Simulation summary

formula  functional  adatom–Al bond length (shortest) at the most stable site [angstrom]  elevation above the unadsorbed surface's outermost atom at the energetically lowest site [angstrom]  adatom local spin magnetic moment, magnitude, by Hirshfeld analysis at the energetically most favourable site [Bohr magnetons]  energy in the hcp hollow less that in the fcc hollow [eV]
Ag adatom on Al(111)  r²SCAN+rVV10  2.58  1.96  0.00  0.018